We ran HSEsol on Al<sub>5</sub>Ag<sub>6</sub> (space group Cm) and found that its mean density of states in a window of roughly ±0.4 eV centred on E<sub>F</sub> is 0.269 states/eV per atom.
We ran BLYP on manganese substituting for aluminum (Mn<sub>Al</sub>) (site 1 of 2) in D022 Al<sub>3</sub>V (x_Mn = 16.7%) and found that its mean density of states in a window of roughly ±0.4 eV centred on E<sub>F</sub> is 0.796 states/eV per atom, its DOS spin polarization near E<sub>F</sub> is 20.92 %, its cell spin magnetic moment is 3.367 Bohr magnetons and its maximum spin magnetic moment on a single atom is 2.967 Bohr magnetons.
We ran GGA-PBEsol on Cu<sub>5</sub>Pd<sub>6</sub>V (space group Cmmm) and found that its mean density of states in a window of roughly ±0.4 eV centred on E<sub>F</sub> is 0.648 states/eV per atom, its shear modulus (VRH average) is 64.33 GPa, its Hill Young's modulus E<sub>H</sub> is 173.6 GPa, its ν<sub>VRH</sub> is 0.349, its longitudinal wave velocity of the polycrystalline aggregate is 5.112 km/s and its S-wave velocity of the polycrystalline material is 2.459 km/s.
When the neutral zinc vacancy (V<sub>Zn</sub>) (site 3 of 3) in Al<sub>3</sub>Zn<sub>4</sub>AgY<sub>2</sub> (space group P-4m2) (30 atoms per supercell) is calculated with optB88-vdW, the mean density of states in a window of roughly ±0.4 eV centred on E<sub>F</sub> is 0.478 states/eV per atom.
When selenium substituting for tellurium (Se<sub>Te</sub>) in AlZr<sub>6</sub>Te<sub>2</sub> (space group P31m) (on 1 of 6 sublattice sites) is calculated with r²SCAN+SOC, the mean density of states in a window of roughly ±0.4 eV centred on E<sub>F</sub> is 0.702 states/eV per atom.
We ran OFR2 on a neutral Ta-on-Ti antisite in Ti2TaNbC4 (space group Pmmm) (32-atom cell) and found that its mean density of states in a window of roughly ±0.4 eV centred on E<sub>F</sub> is 0.289 states/eV per atom.
When Sn<sub>3</sub>Mg<sub>6</sub>Sr<sub>2</sub> (space group P31m) is calculated with mBEEF, the mean density of states in a window of roughly ±0.4 eV centred on E<sub>F</sub> is 0.301 states/eV per atom.
When a neutral selenium self-interstitial (Se<sub>i</sub>) in BiY<sub>8</sub>Te<sub>4</sub>Se<sub>3</sub> (space group R-3m) (32 atoms per supercell) is calculated with r²SCAN+D3(BJ)-ATM, the mean density of states in a window of roughly ±0.4 eV centred on E<sub>F</sub> is 0.408 states/eV per atom.
When Mn substituting for Co (site 2 of 3) in WCo4Al (space group P-3m1) (1 in 24) is calculated with r²SCAN, the mean density of states in a window of roughly ±0.4 eV centred on E<sub>F</sub> is 0.905 states/eV per atom, the DOS spin polarization near E<sub>F</sub> is -38.63 %, the cell spin magnetic moment is 41.36 Bohr magnetons and the maximum spin magnetic moment on a single atom is 2.699 Bohr magnetons.
When InZr<sub>4</sub>SiC<sub>2</sub> (space group P-6m2) is calculated with HSE, the mean density of states in a window of roughly ±0.4 eV centred on E<sub>F</sub> is 0.292 states/eV per atom.
When Cl substituting for S (6-fold site) in Sc6ZrS8 (space group Fm-3m) (1 in 32) is calculated with SCAN+rVV10, the mean density of states in a window of roughly ±0.4 eV centred on E<sub>F</sub> is 0.489 states/eV per atom.
We ran HSE on Hg substituting for Al in Zr6RhAl2 (space group P-62m) (1 in 6) and found that its mean density of states in a window of roughly ±0.4 eV centred on E<sub>F</sub> is 0.827 states/eV per atom.
When CuAu<sub>3</sub>La<sub>2</sub> (space group Pmm2) is calculated with vdW-DF3-opt1, the mean density of states in a window of roughly ±0.4 eV centred on E<sub>F</sub> is 0.685 states/eV per atom.
When Cl substituting for Te in Cu2ZnAlTe4 (space group I-42m) (1 in 16) is calculated with r²SCAN, the mean density of states in a window of roughly ±0.4 eV centred on E<sub>F</sub> is 0.395 states/eV per atom.
We ran r²SCAN+D3(BJ)-ATM on B substituting for C (next to 1 Si, 2 Ti and 1 W) in WTi2SiC4 (space group Pm) (1 in 16) and found that its mean density of states in a window of roughly ±0.4 eV centred on E<sub>F</sub> is 0.305 states/eV per atom.
We ran GGA-PBEsol on tantalum substituting for tungsten (Ta<sub>W</sub>) in AlMo<sub>2</sub>W (space group P4<sub>2</sub>/mmc) (on 1 of 8 sublattice sites) and found that its mean density of states in a window of roughly ±0.4 eV centred on E<sub>F</sub> is 0.410 states/eV per atom.
We ran r²SCAN on the neutral tantalum vacancy (V<sub>Ta</sub>) (site 1 of 2) in TiTa<sub>2</sub>HfO<sub>8</sub> (space group Cm) (36 atoms per supercell) and found that its mean density of states in a window of roughly ±0.4 eV centred on E<sub>F</sub> is 0.152 states/eV per atom.
We ran rev-vdW-DF2 on arsenic substituting for tellurium (As<sub>Te</sub>) (site 1 of 2) in SnHf<sub>4</sub>Se<sub>8</sub>Te<sub>2</sub> (space group P3m1) (on 1 of 6 sublattice sites) and found that its mean density of states in a window of roughly ±0.4 eV centred on E<sub>F</sub> is 0.158 states/eV per atom.
When the neutral selenium vacancy (V<sub>Se</sub>) in Sc<sub>3</sub>SeS<sub>2</sub> (space group Immm) (30 atoms per supercell) is calculated with HISS, the mean density of states in a window of roughly ±0.4 eV centred on E<sub>F</sub> is 0.443 states/eV per atom.
When iridium substituting for niobium (Ir<sub>Nb</sub>) (6-fold site) in Nb<sub>3</sub>Si<sub>2</sub> (space group P4/mbm) (x_Ir = 16.7%) is calculated with rSCAN (remark: doubtful: the average over energy may be far from the value at the Fermi level itself, and can even change the other way), the mean density of states in a window of roughly ±0.4 eV centred on E<sub>F</sub> is 0.584 states/eV per atom.
We ran GGA-PBEsol on the neutral copper vacancy (V<sub>Cu</sub>) in AlZnCuBa (space group R3m) (32 atoms per supercell) and found that its mean density of states in a window of roughly ±0.4 eV centred on E<sub>F</sub> is 0.574 states/eV per atom.
We ran r²SCAN+SOC on a neutral Ta-on-Sn antisite in Ti2TaSn (space group P42/mmc) (32-atom cell) and found that its mean density of states in a window of roughly ±0.4 eV centred on E<sub>F</sub> is 1.181 states/eV per atom.
We ran GGA-PBEsol on neutral indium on the gold site (In<sub>Au</sub>) (next to 5 In and 3 Sb) in Bi<sub>3</sub>In<sub>4</sub>Au<sub>4</sub>Sb (space group Cm) (36 atoms per supercell) and found that its mean density of states in a window of roughly ±0.4 eV centred on E<sub>F</sub> is 0.403 states/eV per atom.
When neutral interstitial nitrogen (N<sub>i</sub>) in AlIn<sub>2</sub>Mg<sub>9</sub> (space group P4/mmm) (48 atoms per supercell) is calculated with GGA-PBEsol, the mean density of states in a window of roughly ±0.4 eV centred on E<sub>F</sub> is 0.411 states/eV per atom.
When HfZr2Co (space group Cmc21) is calculated with HSE12s, the mean density of states in a window of roughly ±0.4 eV centred on E<sub>F</sub> is 0.947 states/eV per atom and the formation energy referenced to the Cmcm phases of Zr<sub>3</sub>Co and Hf<sub>3</sub>Co is 4.214 meV per atom.
We ran r²SCAN on zirconium substituting for hafnium (Zr<sub>Hf</sub>) in Hf<sub>2</sub>PSe<sub>2</sub> (space group R-3m) (on 1 of 14 sublattice sites) and found that its mean density of states in a window of roughly ±0.4 eV centred on E<sub>F</sub> is 0.278 states/eV per atom.
We ran MS0 on LaN<sub>2</sub> (space group I4/mmm) and found that its mean density of states in a window of roughly ±0.4 eV centred on E<sub>F</sub> is 0.558 states/eV per atom.
We ran OFR2 on AlW<sub>2</sub>Ti<sub>2</sub>C<sub>3</sub> (space group P6<sub>3</sub>mc) and found that its mean density of states in a window of roughly ±0.4 eV centred on E<sub>F</sub> is 0.291 states/eV per atom.
When lutetium substituting for ytterbium (Lu<sub>Yb</sub>) in HgYb (space group Pm-3m) (on 1 of 16 sublattice sites) is calculated with HSE12s (remark: doubtful), the mean density of states in a window of roughly ±0.4 eV centred on E<sub>F</sub> is 0.448 states/eV per atom.
We ran r²SCAN on a neutral Zn-on-Mg antisite (site 2 of 2) in Mg6ZnAl (space group P3m1) (72-atom cell) and found that its mean density of states in a window of roughly ±0.4 eV centred on E<sub>F</sub> is 0.364 states/eV per atom.
We ran HSE on Cd substituting for Au in AuSb2S2 (space group P-1) (1 in 6) and found that its mean density of states in a window of roughly ±0.4 eV centred on E<sub>F</sub> is 0.176 states/eV per atom.
We ran rev-vdW-DF2 on Pt<sub>5</sub>SbSi (space group P4/mmm) and found that its mean density of states in a window of roughly ±0.4 eV centred on E<sub>F</sub> is 0.458 states/eV per atom.